Simulation summary

Formula  Case  Functional  Remark  Result
amorphous Si3N4 with 4.3×10¹⁴ cm⁻² NH2 and 4.3×10¹⁴ cm⁻² NH  reaction [C2H3O2]* + Ru(tmm)(CO)3 → [C2H3O2]Ru(tmm)(CO)2* + CO (Ru(tmm)(CO)3 = tricarbonyl(trimethylenemethane)ruthenium) at a full inhibitor layer of acetic acid (bound by AcOH + NH2* → C2H3O2* + NH3; 4.3 per nm²), A = 1.16 nm², P = 10 Pa  transition-state theory on ωB97M-V//r2SCAN+rVV10  not checked against measurements; an unconfirmed saddle; its edge-sharing tetrahedra may be unusually reactive; one patch of a glass that a learned potential made; the slab has a lower form; with estimated vibrations  activation energy of the reaction from the adsorbed state, from the local Arrhenius slope at 250 °C 1.88 eV; log10(k/s⁻¹) from the adsorbed state at 250 °C -4.6; log10 of the reverse rate constant in s⁻¹ at 250 °C 7.1; log10 of the reactive sticking coefficient at 250 °C -16.3
C in place of one Al atom in the top plane of the Al-terminated Al3Ta(110) surface  C relaxes off the site  r2SCAN+rVV10 on rescaled rev-vdW-DF2 geometries  the same calculation in rev-vdW-DF2 missed its lab check on pure metals  substitutional incorporation energy (C supplied by gaseous CH4 minus 2 H2, displaced Al going to crystalline Al) 3.78 eV; segregation energy E_seg with respect to the same type of site at a depth of 5.3 Å (negative if this site is favoured) -0.49 eV
Ru(0001), with a quarter layer of O in hcp hollows (2×2)  Cl atom (bonded to Ti, and to 3 Ru of the surface) of intact adsorbed TiCl4, coverage 0.99 per nm²  RPBE ΔSCF on r2SCAN+rVV10 geometries  its lab check passed, but had no case like this; partly dissociated, with a bond stretched by over 18%; at best metastable, as a reacted form is lower; a bond of the surface opens  Fermi-referenced Cl 2p3/2 XPS binding energy calibrated to a single measured peak 198.90 eV
S adsorbed on Cu(110)  S at its most stable site, 1.8 atoms/nm²  rev-vdW-DF2  -  S vibrational frequency (lowest of three modes, frozen lattice) 125 cm^-1; vibrational wavenumber of S in the frozen host (intermediate mode of three) 166 cm^-1; highest of the three S normal-mode frequencies in a rigid host 226 cm^-1
gas-phase reaction BMe2(NEt2) → BMe2 + NEt2  -  PBE0-D3(BJ)  -  B-N bond length to the leaving ligand in the reactant 1.403 Å; Wiberg-Mayer bond order to the leaving group (total) 1.35; compliance-based force constant of the bond that breaks 617 N/m; sum of Bader atomic charges over the leaving ligand in the reactant -0.71 e; non-ZPE-corrected dissociation energy to fragments in their unrelaxed geometries 540 kJ/mol
alpha-Al2O3  substitutional Mg on the Al site (Mg_Al), charge 0, spin 1/2, about C1 symmetry, nucleus: Al with 6 O at 1.83 to 2.05 Å, 2.05 Å from the atom with the most spin  PBEsol on HSE06 geometries  -  quadrupole coupling constant C_Q(²⁷Al) 2.61 MHz; spin-up minus spin-down electron count in the atom's Voronoi cell -0.003 electrons
bare Rh(111)  surface Rh atom (bonded to 9 Rh, and to Cl of the adsorbate; level with the adsorbate-free surface's top heavy atom; one of 4 alike) beside reacted SiMe2Cl2 (split into C2H6ClSi (on Rh) and Cl (on Rh)), coverage 1.01 per nm²  RPBE ΔSCF on r2SCAN+rVV10 geometries  its lab check passed, but had no case like this; other products may be lower  Fermi-referenced Rh 3d5/2 XPS binding energy calibrated to a single measured peak 306.88 eV; binding energy offset of the rhodium 3d5/2 photoemission peak from the substrate's own peak -0.34 eV
SiH3Br(ads) → SiH3(ads) + Br(ads) on Si-terminated Mo3Si(110)  -  RPBE//rev-vdW-DF2  not checked against measurements  reaction energy E_rxn, non-interacting separate adsorbates 0.08 eV